Compound	Symmetry	Case	Functional	Remark	Result
θ-TaN(0001), with a full layer of NH in the places of the next N	-	reaction N-H* + MoO2Cl2 → N-MoO2Cl* + HCl (first ligand exchange), 0.89 nm² cell	RPBE//r²SCAN+rVV10	r2SCAN+rVV10 missed its lab check on barriers; a higher saddle may lie on the way; a lower path may exist; a structure isn't fully relaxed; its electronic state is in doubt	activation barrier relative to the adsorbed state 1.81 eV; E_b,rev referenced to the adsorbed products 1.85 eV
atomic H adsorbed on Si-terminated PtSi(011) (axes b < a < c) precovered with 5.1 F per nm²	-	1.58 nm² cell	RPBE//rev-vdW-DF2	the same calculation in rev-vdW-DF2 missed its lab check on clean surfaces	energy of formation from H₂(g) 0.22 eV; change in E_ads with respect to the pristine surface (positive = less strongly bound) 0.81 eV
orthorhombic Mo₂C	Pbcn	vacancy-mediated migration of yttrium, on the Mo site, paired with a V_Mo, axes a < c < b	RPBE on r²SCAN geometries	not checked against measurements	binding energy of the solute–vacancy pair (positive values mean binding) 0.98 eV
HF-mediated cleavage of the Si–N bond in the Si-rich SiN_x cluster Si(SiH₃)₃–NHSiH₃ in aqueous solution	-	3 additional explicit water molecules, 1 M etchant, associative mechanism	PBE0-D3(BJ)/SMD//B3LYP-D4	this method missed its lab check	reactant-complex free energy at 25 °C, referenced to the free reactants 23.4 kJ mol⁻¹; Gibbs energy of activation Δ‡G for TS1 measured from the isolated reactants (formation of the Si-F bond, 25 °C) 62.8 kJ mol⁻¹; G(adduct intermediate) − G(separated reactants) at 25 °C 15.5 kJ mol⁻¹; ΔG(separated reactants → product complex) at 25 °C 2.1 kJ mol⁻¹
gaseous BF2(NH3)	-	name: amminedifluoroboron	binary-encounter-Bethe (BEB) theory on G0W0 levels//ωB97X-D3(BJ)	not checked against measurements	total electron-impact ionization cross section Q_ion(8 eV) 0.125 Å²; total electron-impact ionization cross section Q_ion(10 eV) 0.388 Å²; total electron-impact ionization cross section Q_ion(12 eV) 0.613 Å²; total electron-impact ionization cross section Q_ion(15 eV) 0.952 Å²; total electron-impact ionization cross section Q_ion(20 eV) 2.02 Å²; total electron-impact ionization cross section Q_ion(30 eV) 4.23 Å²
reaction HI* → H* + I* on Si-terminated MnP-type RhSi(011) (axes b < a < c) precovered with 8.8 I per nm²	-	slab area 1.58 × 10⁻¹⁴ cm² per cell	optB88-vdW//rev-vdW-DF2	not checked against measurements; the layer rearranges into a higher form than its reference, and a lower one may exist	ΔE of reaction with adsorbates at infinite separation 0.21 eV
Si2H6 adsorbed on Ru(10-15) precovered with 1.8 acac per nm²	-	1.69 nm² cell, acac: acetylacetonate	rev-vdW-DF2	an adsorbed state may be short-lived; only a state on top of the layer, and a chemisorbed one may have been missed; it may split as it lands	net Bader charge of the adsorbate 0.01 e; adsorption-induced work function change 0.09 eV; highest harmonic vibrational frequency of the adsorbate 2177 cm⁻¹
Sn on Ga's site with added H near the interface of amorphous Al2O3 on β-Ga2O3(-201)	-	β-Ga₂O₃, 0.5 Å from interface 1	DFT (r2SCAN)	one site in one model; includes a wider rearrangement of the stack; not checked against measurements	binding energy (positive if bound) relative to interstitial H 4.3 Å into the β-Ga2O3 (Fermi level at the CBM of β-Ga2O3) 1.21 eV
baddeleyite (ZrO₂)	-	native oxygen interstitial neighboring hafnium at the zirconium position (Oᵢ–Hf_Zr), q = -2	DFT (r2SCAN)	-	Bader charge of one O atom 1.5 Å from the defect center -1.28 e; Bader charge of one O atom 1.7 Å from the defect center -1.28 e; Bader charge of one O atom 2.0 Å from the defect center -1.36 e; Bader charge of one O atom 2.1 Å from the defect center -1.36 e; Bader charge of one Zr atom 2.1 Å from the defect center 2.64 e; Bader charge of one O atom 2.2 Å from the defect center -1.30 e
the reaction 2 Ni(iPr-dad)2(g) + 3/2 [AlCl3]2(g) → Ni2Al3(s) + 8 CH3CCH(g) + 8 HCN(g) + 15/2 H2(g) + 9 HCl(g)	-	iPr-dad: 1,4-diisopropyl-1,4-diazabutadiene	r²SCAN+rVV10//rev-vdW-DF2	this method missed its lab check, putting depositions too far uphill	ΔE_rxn (electronic) 43.77 eV; Δ_rG at 200 °C, p_i = 1 bar for every gas 18.33 eV; Δ_rG at 300 °C, p_i = 1 bar for every gas 13.86 eV; Δ_rG at 400 °C, p_i = 1 bar for every gas 9.39 eV
InGaZnO₄ (amorphous, surface OH: 6.9 nm⁻²)	-	band of the bend of OH bonded to Ga (one mode per cell) at the reacting site before the step O-SiH2(NHtBu)* + H2O → O-SiH2(OH)* + tBuNH2 (earlier: SiH2(NHtBu)2 binds at O-H and loses NHtBu as tBuNH2), computational cell 1.2 nm² in area	DFT (PBEsol)	not checked against measurements; one small patch, and a learned potential made the glass	IR intensity per cell with the field normal to the surface 1.9 km/mol
gas-phase formation of Mo(OH)₃Cl₂ and HCl from Mo(OH)₂Cl₃ and H₂O by protonolysis	-	-	PBE0-D3(BJ)//ωB97X-D3(BJ)	the same calculation in ωB97M-V missed its lab check on activation energies; the saddle lies below the separated products	enthalpy of activation at 298 K (doublet pathway, from separated reactants) 5.5 kJ mol⁻¹
4H-SiC	-	carbon monovacancy neighboring gallium at the silicon position (V_C–Ga_Si), 4H polytype, charge 0, spin 1/2, on the hexagonal site of Si and the quasi-cubic site of C, about Cs symmetry, nucleus: Si with 4 C at 1.88 to 1.91 Å, 3.05 Å from the atom with the most spin	PBEsol on HSE06 geometries	-	integrated spin magnetization in the atom's Voronoi volume 0.017 electrons
OH-terminated α-cristobalite SiO₂(101) with 4.9 single Si-OH groups per nm²	-	band of the bend of OH bonded to Si (the higher in wavenumber of 2 such; one mode per cell) at the reacting site after the step O-SiH2I* + H2O → O-SiH2(OH)* + HI (earlier: SiH2I2 binds at O-H and loses I as HI), computational cell 1.6 nm² in area	DFT (PBEsol)	such values missed their lab check in r2SCAN+rVV10; the product may have lower forms	harmonic wavenumber 1139 cm⁻¹
an O vacancy near the interface of amorphous La2O3 on amorphous HfO2	-	5.7 Å into the amorphous La2O3 from interface 1, at a site bonded to 4 La, Fermi level at the VBM of amorphous La2O3, against O2 molecules	HISS	one site in one model; not converged with the cell's size; not checked against measurements	formation energy (q = -1) 11.11 eV
clean Mo(110)	-	band of the bend of SiH bonded to four Mo (the lower in wavenumber of 2 such; one mode per cell) at the reacting site before the step SiH2* → SiH* + H* (earlier: SiH4 dissociates at its bond to H, then the fragment gives H to the face), computational cell 1.1 nm² in area	rev-vdW-DF2	such values missed their lab check in r2SCAN+rVV10	harmonic wavenumber 436 cm⁻¹
wurtzite GaN	P63mc	Mn on Ga's site next to O on N's site, charge 0, spin 5/2, about Cs symmetry, nucleus: O with 3 Ga at 1.97 to 1.98 Å and 1 Mn at 2.16 Å, part of the defect, 2.16 Å from the atom with the most spin	PBEsol on HSE06 geometries	-	¹⁷O A_iso -7.95 MHz; electron–nuclear dipolar coupling constant T for ¹⁷O (A∥ = A_iso + 2T) -0.92 MHz; C_Q(¹⁷O) 2.72 MHz; integrated spin magnetization in the atom's Voronoi volume 0.085 electrons
interstitial-type H defect near the boundary of non-crystalline Al₂O₃ on non-crystalline InGaZnO₄	-	site in a-Al₂O₃ at 5.2 Å from interface no. 2, bound to 1 O in the +1 state and to 1 Al in the -1 state, Fermi energy at the a-InGaZnO₄ valence band edge, vs. H₂ molecules	HISS	one site in one model; its depth differs with its charge; not checked against measurements	formation energy (q = -1) 5.00 eV
diamond-cubic Ge	Fd-3m	N on Ge's site next to Si on Ge's site, at the measured lattice, charge -1, Cs symmetry, local vibrational mode: the 2nd highest of 5	DFT (r2SCAN)	-	harmonic wavenumber 506 cm⁻¹; harmonic vibrational frequency (64-site supercell, single k-point) 493 cm⁻¹; harmonic frequency with the defect's ²⁸Si replaced by ³⁰Si 505 cm⁻¹; harmonic vibrational frequency with the defect's ¹⁴N replaced by ¹⁵N 491 cm⁻¹
one adsorbed silver atom at a step with a triangular microfacet (B type) on the (111) surface of palladium	-	-	transition-state theory on PBEsol	the same calculation in r2SCAN+rVV10 missed its lab check on barriers; the program warned about an electronic state; the prefactor is assumed, and may be tenfold off	exchange rate per path for step descent at 25 °C 8900 s⁻¹; exchange rate per path for step descent at 100 °C 400000 s⁻¹; exchange rate per path for step descent at 250 °C 3e+07 s⁻¹; exchange rate per path for step descent at 400 °C 3.3e+08 s⁻¹
substitutional N on the Si sublattice with added H, close to the interface of SiO₂ on Si(001) (model 2)	-	0.8 Å deep in a-SiO₂, measured from interface 1	hybrid DFT (HSE06)	one site in one model; its rebonding leaves an atom further out short of a bond; its depth differs with its charge	total spin moment in charge state +2 0.00 Bohr magnetons
ligand redistribution RhCl₃(g) + SiH₂I₂(g) → RhCl₂I(g) + SiH₂ClI(g)	-	-	r²SCAN-D4//ωB97X-D3(BJ)	not checked against measurements; a ground state's spin is unsure	ΔH‡ (298 K, singlet path, vs. separated reactants) -49.1 kJ mol⁻¹
trigonal V₂N	P3̄1m	palladium in an interstitial position (Pdᵢ)	RPBE on r²SCAN geometries	not checked against measurements	Pd defect formation energy (reference: elemental bulk Pd) 4.92 eV
reaction Mo(Cp)* → Mo(cyclo[CCHCHCHCH])* + H* on Si-terminated Mo5Si3(110)	-	-	harmonic transition-state theory on r²SCAN+rVV10//rev-vdW-DF2	the same calculation in rev-vdW-DF2 missed its lab check on barriers	log₁₀ of the forward rate constant k_f (s⁻¹) at 200 °C -2.6; log₁₀ of the forward rate constant k_f (s⁻¹) at 300 °C 0.0; log₁₀ of the forward rate constant k_f (s⁻¹) at 400 °C 1.8; log10 of the backward rate constant in site⁻¹ s⁻¹ at 300 °C and unit coverages 4.6
SiH₃CH₃* dissociation into SiH₂CH₃* and H* on Si-terminated Mo₃Si(110) with 8.9 preadsorbed Cl atoms per nm²	-	slab area 1.35 × 10⁻¹⁴ cm² per cell	optB88-vdW//rev-vdW-DF2	not checked against measurements; the layer rearranges into a higher form than its reference, and a lower one may exist	ΔE of reaction with adsorbates at infinite separation 0.70 eV
gas-phase formation of Ir(OOH)(CO)₃ and HCl from IrCl(CO)₃ and H₂O₂ by protonolysis	-	-	r²SCAN-D4//ωB97X-D3(BJ)	the same calculation in ωB97M-V missed its lab check on transition metals' reaction enthalpies	ΔH of reaction at 298 K 56.8 kJ mol⁻¹
ZrC	Fm-3m	Mn migration by the vacancy mechanism, on C's site, paired with a vacancy of C	RPBE on r²SCAN geometries	not checked against measurements; a lower path may be missing; activation energies built on it missed their lab check	activation energy for migration in three dimensions 1.99 eV; highest saddle-point energy for solute jumps, relative to the most stable solute–vacancy pair 1.99 eV
SiH₂Cl₂(ads) on CoSi(100) (Co/Si-terminated, precovered with Cp at 1.9 × 10¹⁴ cm⁻²)	-	slab area 1.56 × 10⁻¹⁴ cm² per cell	optB88-vdW//rev-vdW-DF2	the same calculation in rev-vdW-DF2 missed its lab check on clean surfaces	chemisorption or physisorption energy (negative if bound) -1.84 eV
a-In-Ga-O (cation ratio In:Ga = 1:5)	-	In atom (with a share of the trapped electrons; neighbours O at 2.09, 2.20 and 2.21 Å; nearest metal In at 2.80 Å; 2.71 Å from the defect) at interstitial H (charge -1; as a hydroxyl; nearest metals Ga at 2.3 Å, Ga at 2.6 Å, In at 2.7 Å, Ga at 2.8 Å and Ga at 3.1 Å)	DFT (r2SCAN)	a learned potential made the glass; metals trap two of the electrons, and in HSE06 such forms are almost never as stable as charge +1	increase in s-electron count within the atomic sphere relative to the same atom without the defect 0.23
a-In–Ga–Zn–O with cation ratio In:Ga:Zn = 3:2:1	-	In atom (with a share of the trapped electrons; neighbours O at 2.09, 2.13 and 2.20 Å; nearest metal In at 2.93 Å; 4.35 Å from the defect) at an O vacancy holding one H (charge -1; as H on metal; the missing O was bonded to 2 In and 1 Ga; nearest metals Ga at 1.9 Å, In at 2.3 Å, In at 2.3 Å, In at 3.3 Å and In at 3.5 Å)	DFT (r2SCAN)	such values missed their lab check, which had only other elements; a learned potential made the glass; it may ionize in a larger cell; metals trap two of the electrons, and in HSE06 such forms are almost never as stable as charge +1	¹¹⁵In quadrupolar coupling constant C_Q -347 MHz; η_Q 0.49
clean Ir(111)	-	band of the antisymmetric C-H stretch of CH3 bonded to Ir (2 modes per cell) at the reacting site before the step Me* + H* → CH4 (earlier: CH4 dissociates at a bond to H), computational cell 1.0 nm² in area	DFT (PBEsol)	not checked against measurements	IR intensity per cell with the field normal to the surface 0.0 km/mol
amorphous In-Zn oxide (In:Zn = 1:5)	-	Zn atom (bonded to 4 O; 2.78 Å from the defect) at interstitial H (charge -1; as H on metal; nearest metals Zn at 1.7 Å, In at 1.9 Å, Zn at 2.7 Å, Zn at 2.8 Å and Zn at 3.0 Å)	DFT (r2SCAN)	not checked against measurements; a learned potential made the glass; usually not the lowest form at this charge; includes a lasting rearrangement of the glass; without the cell's charged background, about 0.2 eV higher per unit of positive charge; with the core hole its sign may differ	initial-state Zn 1s core-level shift (CLS) from the mean Zn binding energy in the defect-free film 0.08 eV; Zn 1s BE shift (initial state only, same atom, defective minus pristine) 0.15 eV